First-principles data

ScInGaN₃ (space group C2/m), neutral Hᵢ, simulation box of 24 atoms by r2SCAN => maximum host-atom displacement 0.237 Å
zinc-blende AlP (space group F-43m) by HSE06@PBE => theoretical energy band gap 2.30 eV [experimental value: band gap 2.4 eV (zincblende, indirect)]
YZr₃N₄ (space group Cmmm) by r2SCAN => lattice constant a 6.593 Å, b-axis lattice constant 9.302 Å, cell length c 3.282 Å
VZnGa₂(100) surface (space group I4̄m2), 3.6 Å thick film by PBEsol+DMFT => maximum dynamically screened moment of a d shell in the paramagnetic state 2.671 μB, maximum equal-time d-shell moment 3.103 μB
CoPt4Ni4 (space group I4/mmm), (100) surface, 7.9 Å film by r2SCAN => magnetic moment 0.83 μB per atom
LaYIr₂P₂O₂ (space group P4mm), Se_P (site 1 of 2), on 1 of 8 sublattice sites by PBEsol => substitution energy E_sub 1.07 eV
CoPdSb₂(101̄0) surface (space group P3̄m1), 13.7 Å thick film by HISS => electronic density of states near the Fermi level (within about 0.2 eV) 0.406 states/eV per atom
Y3CuAg2Al3 (space group P-62m) by PET-MAD-S 1.6 (machine-learned potential) => Debye characteristic temperature from elastic data 328.9 K
BaZnBiSb (space group I4/mmm), (100) surface, 11.3 Å film by SG4 => theoretical energy band gap 0.00 eV
Mg₂CdZnS₄ (space group P3m1), Ga_Cd (site 2 of 2), on 1 of 6 sublattice sites by HSE06 => theoretical maximum gap around the Fermi energy 2.219 eV, theoretical electronic gap between occupied and empty levels 0.000 eV
ordered In₀.₅Ga₀.₅Se (space group P1̄) by PET-OMat-S (machine-learned potential) => Debye characteristic temperature from elastic data 137.6 K
Ti₅CrN₆ (space group C2/m), W_Ti (site 3 of 3), on 1 of 15 sublattice sites by PBEsol+DMFT (remark: not the ground state) => maximum dynamically screened moment of a d shell in the paramagnetic state 1.362 μB, maximum equal-time d-shell moment 2.137 μB